a 3-layer stack of MoSe2 in AbA BaB AbA stacking, sites lettered from the bottom, anions in capitals / rev-vdW-DF2 (remark: not checked against measurements) / average electrostatic potential at the atoms of layer 2 relative to those of layer 1 (layers numbered from the bottom) 9.6 mV / average electrostatic potential at the atoms of layer 3 relative to those of layer 2 (layers numbered from the bottom) -9.6 mV
N occupying the oxygen site in amorphous 2:2:1 In-Ga-Zn oxide, mean across sites / DFT-r2SCAN (remark: a learned potential made the glass; not checked against measurements, and a related check on crystals missed) / charge-state transition level (+/−) referenced to the VBM 0.70 eV
amorphous 1:2:1 indium-gallium-zinc oxide, Zn atom (bonded to 4 O at 1.91 to 2.20 Å), non-defective cell, melt-quench realization 2 / DFT-r2SCAN (remark: such values missed their lab check; a learned potential made the glass) / C_Q(⁶⁷Zn) 28.5 MHz / quadrupolar asymmetry parameter ηQ 0.58
aqueous Si-N bond scission in Si(NH2)2(OH)-NHSiH3 (a cluster representing silicon nitride) by H3PO4 in the presence of H3O⁺, 3 additional explicit water molecules, 1 M preassociated etchant, associative pathway / r2SCAN-D4/SMD//B3LYP-D4 (remark: this method missed its lab check; probably overstates the barrier, as another protonated group would leave first; ωB97M-V's Si-N barriers are far below those from measured etch rates) / Gibbs energy of activation at 25 °C taken as the largest increase from the reactants or any preceding minimum 49.4 kJ mol⁻¹ / decadic logarithm of the Eyring–Polanyi rate per bond in s⁻¹ at 25 °C with the pre-formed etchant complex at 1 mol dm⁻³ 4.1
aqueous conversion of [Hf(C6H5O7)(OH)2(H2O)2]⁻ (capped octahedral, singlet, ligand bound by 1 alcohol O and 2 carboxyl O, protonated at carboxyl O) to [Hf(C6H6O7)(OH)3(H2O)]⁻ (octahedral, singlet, ligand bound by 1 alcohol O and 1 carboxyl O, protonated at carboxyl O ×2), balanced by liquid water; ligand, in any protonation state: citrate / r2SCAN-D4/SMD//B3LYP-D4 with no outer waters (remark: not checked against measurements) / standard Gibbs free energy change at 25 °C 5.3 kJ mol⁻¹
β-Si3N4 (P63/m), Ge on Si's site next to a vacancy of N, charge 0, spin 1/2, on the N site with 3 Si at a mean 1.73 Å, about Cs symmetry, nucleus: Si with 3 N at 1.72 to 1.74 Å, with the most spin / PBEsol on HSE06 geometries / Voronoi spin population of the atom 0.281 electrons
the reaction Al(C2H5)I2* → AlI2* + C2H5* on Al-terminated θ-CuAl2(001) / optB88-vdW//rev-vdW-DF2 (remark: this method puts whole depositions too far uphill) / reaction energy with each species adsorbed separately 0.05 eV
sapphire (Al2O3), complex formed by a substitutional N impurity at the O site and a substitutional Si impurity at the Al site, in the q = 0 charge state / DFT-r2SCAN (remark: such values missed their lab check, which had only other elements) / Al 2p initial-state CLS (binding-energy scale, perfect-crystal reference) of one atom at a distance of 2.2 Å from the defect centre -0.42 eV / Al 2p initial-state CLS (binding-energy scale, perfect-crystal reference) of one atom at a distance of 2.4 Å from the defect centre -0.50 eV / Al 2p initial-state CLS (binding-energy scale, perfect-crystal reference) of one atom at a distance of 2.6 Å from the defect centre -0.40 eV / Al 2p initial-state CLS (binding-energy scale, perfect-crystal reference) of one atom at a distance of 3.2 Å from the defect centre 0.07 eV
amorphous HfO2 with 6.7 OH per nm², reaction Si(nBu)(OH)3 → Si(nBu)(OH)2* + OH* (Si(nBu)(OH)3 = butyltrihydroxysilane), 1.19 nm² cell, gas at 10 Pa / transition-state theory on HSE06-D3(BJ)//r2SCAN+rVV10 (remark: r2SCAN+rVV10 missed its lab check on sticking probabilities; one patch of a glass that a learned potential made; other bonds change too; with estimated vibrations) / log10 k_fwd (k_fwd in s⁻¹, adsorbed reactant) at 250 °C 5.5
Ru at the Σ13 (431)[-111] STGB in fcc Cu, solute replacing Cu at 1.3 Å from the GB plane, coverage of 1 atom per 0.98 nm² / DFT-r2SCAN (remark: this method missed its lab check) / E_seg relative to a substitutional site in bulk Cu (negative if bound) 0.02 eV
molecular O2 at an interstitial site in a-InGaZnO4 with a reduced density of 4.75 g/cm³, at the edge of a void, where it stays an S = 1 O2 molecule at net charge 0, neither O attached to a metal, electron chemical potential at the CBM, O2 gas reservoir / DFT-HSE06 (remark: a learned potential made the glass; not checked against measurements, and a related check on crystals missed; without dispersion; one site in one model) / E_f (q = 0) -0.02 eV / E_f (q = -1) -0.90 eV / E_f (q = -2) -1.07 eV
amorphous 1:1:4 indium-gallium-zinc oxide, O atom (neighbours Ga at 1.85 Å (which has 4 O), Zn at 1.99 Å (4 O), Zn at 2.06 Å (4 O), Zn at 2.40 Å (4 O); 2.82 Å from the defect) at an O vacancy (charge 0; the missing O was bonded to 2 Ga and 1 Zn; nearest metals Ga at 1.4 Å, Ga at 1.6 Å, Zn at 1.7 Å, Ga at 3.1 Å and Ga at 3.5 Å), smeared by 1 eV, energy axis anchored to the peak position measured for ZnO / r2SCAN with half a core hole (remark: not checked against measurements; a learned potential made the glass) / O K-edge XANES peak height (absolute cross section, peak 1 of 4) 1.10 Mb / oxygen K-edge photoabsorption cross section at peak 2 of 4 1.26 Mb / oxygen K-edge X-ray absorption cross section at peak 3 of 4 0.63 Mb / cross section at the 4th of 4 maxima in the O K-edge XANES 0.60 Mb
reactant complex of the gas-phase ligand exchange Ru(Me-amd)2(CO)2 + AlH3 → RuH(Me-amd)(CO)2 + AlH2(Me-amd), singlet; Me-amd: N,N'-dimethylacetamidinate / PBE0-D3(BJ)//ωB97X-D3(BJ) (remark: not checked against measurements) / enthalpy at 298 K with respect to the infinitely separated reactants -119.7 kJ mol⁻¹
pair of neutral Ba and W atoms in vacuum, pair energy minus the sum of the isolated-atom energies, lowest state found / scalar-relativistic PBE0 (remark: not checked against measurements) / interatomic potential energy U(r) at r = 0.9 Å 500.0 eV / interatomic potential energy U(r) at r = 1 Å 317.2 eV / interatomic potential energy U(r) at r = 1.1 Å 204.0 eV
Si (#227), ordered alloy with Bi substituting for 1 of 16 Si atoms, Si15Bi (F-43m), uncharged cell, stretched in the [111] direction with all other strains free to relax / RPBE (remark: not checked against measurements; earlier instabilities weren't tested) / ideal strength in tension (first peak of the true stress vs. strain curve) 13.1 GPa / engineering tensile strain at peak stress 16.4 % / change in ideal tensile strength relative to the pure host -28.5 %
HCl attack on an In(OH)2(H2O)-OIn(OH)2(H2O) cluster representing In2O3 with In–O bond rupture in aqueous medium, pathway with the new ligand coordinating to the metal first, 3 additional explicit waters, preformed etchant complex at 1 mol/L / LC-ωPBE-D3(BJ)/SMD//B3LYP-D4 (remark: this method missed its lab check; the metal has fewer neighbors than in many solids, so may react far more easily than its film; the metal may hold too few waters; ωB97M-V's barriers on metals are below measured ones; forms with a further bridge, which can be much lower, were left out) / Gibbs energy of activation at 25 °C taken as the largest increase from the reactants or any preceding minimum 31.2 kJ mol⁻¹ / decadic logarithm of the Eyring–Polanyi rate per bond in s⁻¹ at 25 °C with the pre-formed etchant complex at 1 mol dm⁻³ 7.3